Computed values

formula  symmetry  case  method  result  experimental value
diamond cubic Si  -  -  DFT-r2SCAN  bulk modulus 97 GPa  bulk modulus 98.8 GPa (isothermal)
HgCd$_3$Se$_2$S$_2$  Pm  -  Stillinger-Weber (force field)  bulk modulus 58 GPa  -
ordered AlAs$_{0.5}$P$_{0.5}$  Pmc2$_1$  -  SevenNet-l3i5 (machine-learned potential)  energy of mixing from AlAs and AlP in the P63mc structure -0.912 meV/atom  -
In$_2$CdSe$_4$  I$\bar{4}$2m  (101) face, film thickness 10.4 Å  DFT-PBEsol  ionization energy 5.71 eV  -